crystal & space group & case & functional & remark & conduction-band effective mass [m_e] & expt. \\
\hline
AlB3N4 & P-43m & - & AM05+SOC & - & 0.40 & - \\
ZnCa2N2 & I4/mmm & - & DFT (LDA) & - & 1.25 & - \\
Ga2InCu3O6 & C2/m & - & DFT (LDA) & - & 0.47 & - \\
CdTe & - & -2% [111] uniaxial strain & DFT-PBE & - & 0.06 & unstrained CdTe (zincblende, F-43m): electron mass = 0.1 m_e \\
fluorite-type HgF2 & - & - & DFT-r2SCAN & - & 0.31 & - \\
K2Te & Fm-3m & +1% uniaxial strain along [001] & DFT-r2SCAN & - & 0.32 & - \\
Ba4Se3O & Pm-3m & - & DFT-PBEsol & - & 0.40 & - \\
wurtzite BP & P63mc & under an applied pressure of 4 GPa & WC & - & 0.34 & BP (zincblende, F-43m) at ambient pressure: electron mass = 0.67 m_e (300 K) \\
InScN2 & R-3m & - & DFT-PBEsol & - & 0.71 & - \\
Al3P2As & P3m1 & - & DFT-PBEsol & - & 0.32 & - \\
Al2GaScN4 & P4mm & - & MS2 & doubtful & 0.29 & - \\
rock-salt NaBr & Fm-3m & (110)-plane biaxial strain: -1.5% & WC & - & 0.31 & - \\